## CdZnTe2 (space group P3m1), -1% biaxial strain in the (0001) plane
PET-MAD-S 1.6 (machine-learned potential) results
average volume per atom: 31 Å3/atom

## Al4PAs3 (space group Amm2), biaxially strained by +2.25% in the (001) plane
DFT (PBE) results
average volume per atom: 23 Å3/atom